Formula	Symmetry	Theory	Remark	Result
Fe$_6$O$_7$F$_5$	#6	r²SCAN+U	-	energy above hull 47 meV/atom; density 4.59 g/cm³
Y$_8$PtP$_3$Se$_4$	#166	DFT (r2SCAN)	-	permittivity at 633 nm (ε1) 3.9; permittivity at 633 nm (ε2) 3.3
ScHfFeRu	P4mm	DFT (r2SCAN)	-	plasma frequency 3.29 eV; rms Fermi velocity 2.96 ×10⁵ m/s; resistivity times mean free path 14.9 ×10⁻¹⁶ Ω m²; lowest plasma frequency 1.23 eV; highest plasma frequency 3.93 eV; resistivity times mean free path along best axis 10.5 ×10⁻¹⁶ Ω m²
Y$_2$Ir$_3$Ge$_5$	#72	DFT (r2SCAN)	-	interband ε2 (0.5 eV) 60; interband ε2 (0.75 eV) 31; interband ε2 (1 eV) 20; interband ε2 (1.25 eV) 19; interband ε2 (1.5 eV) 20; interband ε2 (2 eV) 13
Mg$_{15}$Ag	#187	DFT (r2SCAN)	metallic, and in good metals electrons carry most of the heat	bulk over shear modulus 1.74; longitudinal sound speed 5.76 km/s; transverse sound speed 3.29 km/s; mean sound speed 3.65 km/s; Debye temperature 389 K; minimum lattice thermal conductivity 0.88 W/(m K)
ordered YIn$_{0.5}$Al$_{0.5}$	#123	DFT (r2SCAN)	-	bulk modulus 64 GPa
ordered Ba$_2$Sn$_{0.5}$Ge$_{0.5}$	#15	DFT (r2SCAN)	-	mean Bader basin volume (Ba) 39.1 Å³; mean Bader basin volume (Sn) 69.8 Å³; mean Bader basin volume (Ge) 44.0 Å³
(NH$_4$)$_2$Cu$_3$(PO$_3$F)$_4$	#14	hybrid DFT (HSE06)	-	calculated band gap 4.16 eV
BaPdF5	P-1	r²SCAN shifted to the HSE06 gap	-	refractive index at 589 nm (at 32° from a) 1.76; refractive index at 589 nm (at 47° from b) 1.80; refractive index at 589 nm (at 30° from c) 2.84
KNI	#14	r²SCAN+rVV10	-	mean Bader charge (K) 0.84 e; mean Bader charge (N) -0.02 e; mean Bader charge (I) -0.82 e
La$_2$Ni$_4$Ga$_3$Sn	#115	DFT (r2SCAN)	-	formation energy -0.56 eV per atom
Pr$_2$NF$_3$	#12	r²SCAN shifted to the HSE06 gap	-	refractive index at 589 nm (at 33° from a) 1.94; refractive index at 589 nm (at 43° from c) 2.01; refractive index at 589 nm (along b) 2.04